formula	space group	system	theory	workfunction [eV]
In₂B (001) surface	Pnnm, orthorhombic	film thickness 3.8 Å	PBE+D4	3.89